Simulation summary

According to HSE06 (partly with r²SCAN force constants) + T-matrix and Boltzmann transport, N on O's site in ZnInGaO4 (space group R3m) (ordered model, (3 Ga + 1 Zn)-coordinated O site, neutral, 1 unpaired electron, 1e20 defects/cm³, averaged over directions) (remark: the same calculation in r2SCAN missed its lab check; leaves out scattering by the defect's spin or reorientation; the real, disordered material conducts heat much less well) has a lattice thermal conductivity at 200 K of 43.7 W/(m K), a lattice thermal conductivity at 400 K of 17.5 W/(m K) and a lattice thermal conductivity at 600 K of 10.9 W/(m K).

At the RPBE-D3(0) on r²SCAN+rVV10 geometries level, a single Ne atom on freestanding 1L h-BN with one V_B defect (remark: r2SCAN+rVV10 missed its lab check on the few such cases measured) shows an adsorption energy (in its physisorption well, negative if bound) of -0.042 eV.

At the r²SCAN+rVV10 level, the reaction Hf(NMe2)4 → C8H23HfN4* + H* (by C-H scission; Hf(NMe2)4 = tetrakis(dimethylamido)hafnium) at a full inhibitor layer of pivalic acid (bound by tBuCOOH → C5H9O2* + ½ H2; 3.8 per nm²), less one molecule per cell, on bare Ru(0001) slab (1.57 nm² supercell) (remark: not checked against measurements; the inhibitors move aside, over an unknown barrier) shows a transition-state energy (relative to the separated reactants) of -0.38 eV, an activation barrier (from the adsorbed state) of 0.81 eV, a shift of the transition-state energy by the inhibitor (inhibited less uninhibited surface, each at its best site) of 3.20 eV and a reaction energy (from the separated reactants to the adsorbed products) of -0.88 eV.

According to r²SCAN+rVV10, the etch step (*N)3SiF + HF(g) + H2O(g) → (*N)2SiF2 + *NH + H2O(g) (HF breaking the Si-N back bond, with H2O as the proton's relay) on amorphous Si3N4 with 4.3 × 10¹⁴ F/cm² and 4.3 × 10¹⁴ NH/cm² (Si site with initial bond lengths Si-F 1.58 Å and Si-N 1.73, 1.77, 1.80 Å, breaking the 1.77 Å bond, 1.16 nm² cell) (remark: one patch of a glass that a learned potential made; one site of one small amorphous model; the surface is metastable, as it has a lower form) has a Hirshfeld charge of the reacting Si atom (at the transition state) of 0.52 e, a Hirshfeld charge of the reacting F atom (at the transition state) of -0.20 e and a Hirshfeld charge of the reacting O atom (at the transition state) of -0.18 e.

According to HSE06-D3(BJ)//r²SCAN+rVV10, the etch step (*Si)2(*SiH)Si(NH2) + H2O(g) + H2O(g) → (*Si)2(*SiH)Si(OH) + H2O(g) + NH3(g) (H2O replacing NH2, with a second H2O as the proton's relay) on (100) face of silicon in the 2×1 reconstruction, with each dimer passivated by one NH2 and one H and NH2 confined to one side of the row (1.18 nm² surface cell) (remark: not checked against measurements) has a co-adsorption energy of both molecules before reaction (negative if bound) of -1.09 eV, a reaction energy (from the separated reactants to the separated products) of -0.37 eV, a reaction energy (from the separated reactants to the adsorbed products, before desorption) of -1.02 eV and a desorption energy of both gaseous products of 0.64 eV.

According to RPBE//rev-vdW-DF2, the reaction MoO2(acac)2* → MoO2(CH3C(O)CC(CH3)O)(acac)* + H* on Mo(110) precovered with 9.1 H per nm² (1.75 nm² cell, acac: acetylacetonate) has an activation barrier from the adsorbed reactant of 0.68 eV, an energy of the transition state relative to the gas-phase reactant of -1.54 eV and an energy of the transition state less that on the clean surface, both relative to the gas of 0.50 eV.

According to PBEsol at r²SCAN's lattice, germanium incorporated on the silicon sublattice next to a hydrogen interstitial in alpha-quartz SiO2 (space group #154) (charge state -1, C1 symmetry) (remark: the structure may be metastable in r2SCAN) has a bond length H-O (at the defect) of 1.007 Å and a distance H···O (to the nearest acceptor that the defect's H faces) of 1.571 Å.

According to r²SCAN, a threefold-coordinated Ga atom with one dangling bond and three N neighbours, near the interface between SiO2 and the polar faces of GaN (0.7 Å into the GaN from interface 1, the Ga face, (0001), of GaN against SiO2, total charge 0, reaction: Ga-H + H2O → Ga-OH + H2) (remark: one path at one site in one model; an end point may not be fully relaxed; the path dips below its end; not checked against measurements) has an energy of the final state relative to the neutral passivated site alone and H2O in the gas of 0.38 eV.

At the DD-PBE0 level, a substitutional fluorine impurity (F_O) in amorphous In-Ga-Zn-O of composition In:Ga:Zn = 1:3:6 (original O coordination: 1 Ga at 1.85 Å, 2 Zn at 1.96 and 2.05 Å, 1 In at 2.63 Å, electron chemical potential at the CBM, referred to half a molecule each of F2 and O2) (remark: a learned potential made the glass; not checked against measurements; one site in one model) shows a formation energy (charge +1) of -0.03 eV and a formation energy (charge -1) of -0.04 eV.

At the PBEsol ΔSCF on r²SCAN+rVV10 geometries level, an N atom (in H3N2; bonded to 2 H and N, and to Ir of the surface) of the adsorbed product of the step N2H4 → NHNH2* + H* (N2H4 dissociates at a bond to H) on Ir(111) (clean surface) (adsorbed at a surface density of 0.98 × 10¹⁴ per cm²) (remark: the product may have lower forms) shows a core-level N 1s binding energy (from the Fermi level, calibrated to one measured line) of 400.82 eV.

According to a mean-field microkinetic model on r²SCAN+rVV10//rev-vdW-DF2 (worse than guessing on published processes), NbI5/SiH3CH3 thermal ALD of NbSi2 (NbI5 dosed first) on Si-terminated NbSi2(10-12) (doses: 10 Pa for 2 s then 100 Pa for 10 s, with 5 s purges) (remark: this model missed its lab check; some by-products' volatility is assumed; saturation is unsure, as dense layers rebuild the surface; no growth of NbSi2, with solid Nb3I8 favoured; that may be false, as this functional puts deposition too far uphill; the outcome rests on a by-product's vapour pressure, which is very unsure) has a net Nb growth per cycle (100 °C) of -0.13 atoms/nm² and a net Si growth per cycle (100 °C) of -0.26 atoms/nm².

At the B2GP-PLYP-D3(BJ)//ωB97X-D3(BJ) level, the gas-phase dissociative electron attachment e⁻ + GaMe2(OiPr) → GaMe(OiPr)⁻ + CH3 (remark: not checked against measurements) shows a thermochemical threshold energy at 0 K of 1.69 eV.

According to transition-state theory on r²SCAN+rVV10, MoF6 adsorbed on a full inhibitor layer of pyridine (bound by pyridine → C5H4N* + ½ H2; 4.7 per nm²) on bare W(110) slab (1.48 nm² supercell, gas pressure 10 Pa) (remark: not checked against measurements; each molecule is taken to wait as the bound ion; the adsorbed precursor is ionized, so this holds only at about one per cell; with estimated vibrations) has a log10 of the equilibrium fractional coverage by the intact molecule, ignoring reactions (400 °C) of 0.0.

According to CCSD(T)//ωB97M-V, the gas-phase reaction Ni(dmap)2 → NiH(dmap) + CH3N(CH3)CH2C(CH3)O (dmap: 1-dimethylamino-2-propoxide) (remark: the same calculation in ωB97M-V missed its lab check on main-group barriers; the saddle lies below the separated products; a ground state's spin is unsure; the products need a change of spin) has an activation enthalpy at 298 K (one step) of 166.8 kJ/mol.

According to PBEsol on r²SCAN+rVV10 geometries, (Dy, F) co-doped anatase TiO2 (1 Dy_Ti + 1 F_O in 8 f.u.) (lowest-energy configuration found, zero stress, space group Cm, ideal anatase axes with a ≤ b) (remark: not checked against measurements; the anatase cell is probably only metastable) has a mean Born effective charge of Ti along a of 6.06 e, a mean Born effective charge of Ti along b of 6.46 e, a mean Born effective charge of Ti along c of 5.54 e, a mean Born effective charge of Dy along a of 3.54 e, a mean Born effective charge of Dy along b of 4.28 e and a mean Born effective charge of Dy along c of 4.32 e.

According to ωB97M-V//ωB97X-D3(BJ), gaseous SnMeCl2 (name: dichloro(methyl)tin) has a Sn 5p share of the extra electron's orbital in the relaxed anion of 34 %, a Sn 5s share of the extra electron's orbital in the relaxed anion of 25 %, a C 2p share of the extra electron's orbital in the relaxed anion of 17 %, a Cl 3p share of the extra electron's orbital in the relaxed anion of 17 % and a root-mean-square radius of the extra electron's orbital in the relaxed anion of 2.1 Å.

According to r²SCAN+rVV10, a surface O atom (bonded to 2 H and Hf; donating an H bond to Cl; 0.4 Å above the adsorbate-free surface's top heavy atom) beside intact adsorbed TaCl5 on hydroxylated monoclinic HfO2 (-111) facet with 2.3 terminal OH and 2.3 μ-OH groups per nm² (adsorbed at a surface density of 0.76 × 10¹⁴ per cm²) (remark: a bond of the surface opens) has a bond length O-H of 0.97 Å, a bond length O-Hf of 2.26 Å and a hydrogen-bond length from H to its acceptor (donated to Cl) of 2.18 Å.

At the rev-vdW-DF2 level, Mo substituting for S in free-standing monolayer 2H-WS2 shows a most stable charge with Fermi level in mid gap of 0.00 e.

At the r²SCAN+rVV10//rev-vdW-DF2 level, the reaction CHC* → CH* + C* on Rh(111) (remark: not checked against measurements; the slab's lower magnetic state isn't used) shows a reaction energy (each species adsorbed separately) of -0.57 eV.

At the r²SCAN+rVV10 level, a top Sc atom (originally bonded to 5 F) carrying 1 acac (the surface has 1 F fewer) on ScF3(100) at its fivefold site (1.62 nm² cell) shows a Bader charge of the Sc atom of 2.27 e, a total Bader charge of the ligands of -0.61 e, an outward displacement of the Sc atom of 0.08 Å, a length of the Sc atom's shortest bond to the surface of 2.02 Å and a number of the Sc atom's remaining bonds to the surface of 5.

At the rev-vdW-DF2 level, bis(1-dimethylamino-2-methyl-2-propoxo)germanium adsorbed on bare Cu(111) (coverage 0.67 per nm², intact) shows a shortest bond from adsorbate Ge to surface Cu of 2.38 Å.

According to r²SCAN + spin-orbit coupling, tetragonal CaNi2Si2 (space group #139) (remark: not checked against measurements) has a Fermi surface area summed over both spins of 32.1 Å⁻², a mean Fermi velocity of 5.82 ×10⁵ m/s and a density of states at the Fermi level of 0.541 states/(eV atom).

At the rev-vdW-DF2//r²SCAN+rVV10 level, Cr(CO)6 on the hydroxylated (-111) facet of monoclinic-phase ZrO2 bearing 4.5 bridging OH nm⁻² (molecular adsorption, coverage 0.75 nm⁻²) (remark: not checked against measurements) shows an adsorption energy (negative if bound) of -0.52 eV.

At the PBE0-D3(BJ) level, gaseous AlMe(NMe2)2 shows a dipole moment of 0.15 D, a HOMO energy of -5.84 eV, a calculated HOMO-LUMO gap of 5.51 eV, a zero-point energy of 526.2 kJ/mol, a standard entropy at 298 K of 458 J/(mol K) and a harmonic wavenumber of the strongest infrared band of 2969 cm-1.

According to r²SCAN on r²SCAN+rVV10 geometries, a Si atom (bonded to 3 H and N) of intact adsorbed trisilylamine on bare NiSi(010), in the setting Pnma, whose b is the shortest axis (coverage 0.89 per nm²) (remark: the thin slab distorts; the surface is metastable, as it has a lower form; partly dissociated, with a bond stretched by over 18%; at best metastable, as a reacted form is lower) has a Bader charge of Si (ground state) of 2.69 e, a Bader charge of Si (with the core hole, counting its charge) of 1.84 e and an adsorbate's gain of Bader electrons with the core hole (which overstates the charge transfer) of 0.64.

According to r²SCAN, hexagonal NaHg2 (space group #191) (relaxed using the r2SCAN functional) (remark: the lattice has imaginary phonons at 295 K in one or more functionals) has a product ρλ of resistivity and mean free path (constant mean free path, along a) of 15.4 ×10⁻¹⁶ Ω m², a product ρλ of resistivity and mean free path (constant mean free path, along c) of 10.5 ×10⁻¹⁶ Ω m² and a product ρλ of resistivity and mean free path (constant mean free path, from the conductivity's mean over directions) of 13.3 ×10⁻¹⁶ Ω m².

At the DD-r²SCAN level, fluorine incorporated on the oxygen sublattice next to nitrogen incorporated on the oxygen sublattice in rutile GeO2 (space group #136) (minimum-energy configuration at every charge state) (remark: not checked against measurements) shows a relaxation volume (charge +1, Fermi level at the valence band top) of 3.6 Å³ and a relaxation volume (charge +1, Fermi level at the conduction band bottom) of 11.9 Å³.

According to r²SCAN+rVV10 on rescaled rev-vdW-DF2 geometries, boron incorporated at one Si lattice site 2.5 Å beneath the Si-terminated (112) surface of WSi2 (tetragonal) (remark: the same calculation in rev-vdW-DF2 missed its lab check on pure metals) has a substitution energy (B taken from gaseous BH3 minus 3/2 H2, Si returned to solid Si) of 0.02 eV and a segregation energy (from the like site 4.4 Å deep, negative if this site is favored) of -0.70 eV.

At the HSE06-D3(BJ)//r²SCAN+rVV10 level, Mo(CO)6 adsorbed on a full inhibitor layer of HCOOH (bound by HCOOH + OH* → CHO2* + H2O; 4.5 per nm²), less one molecule per cell, on amorphous Al2O3 with 7.2 OH per nm² (1.11 nm² cell) (remark: not checked against measurements; one patch of a glass that a learned potential made; the slab has a lower form) shows a molecular adsorption energy (negative if bound) of -0.74 eV.

According to PBEsol, the 180° wall between polar domains on the (10-10) plane of wurtzite AlN (zigzag 180° wall with IDB* atomic structure, +5% biaxial strain ⊥ P_s) (remark: not checked against measurements) has a wall energy of 187.7 mJ/m², a barrier for the whole wall to move one step of 256.4 mJ/m² and a change in polarization across the wall of 216.4 μC/cm².

At the a collision-limit estimate on PBE0-D3(BJ) level, the gas-phase reaction ZrMe(NMe2)3 → Zr(NMe2)3 + Me (remark: not checked against measurements) shows a log10 of an upper bound on the high-pressure rate constant in s⁻¹ (200 °C) of -14.9, a log10 of an upper bound on the high-pressure rate constant in s⁻¹ (300 °C) of -9.2 and a log10 of an upper bound on the high-pressure rate constant in s⁻¹ (400 °C) of -5.1.

According to HSE06 on r²SCAN geometries, a Zn atom (bonded to 5 O at 1.93 to 2.29 Å) in amorphous In-Ga-Zn-O (In:Ga:Zn = 2:1:2) (defect-free, melt-quenched sample 4) (remark: such values missed their lab check; a learned potential made the glass) has a quadrupole coupling C_Q of ⁶⁷Zn of 20.4 MHz.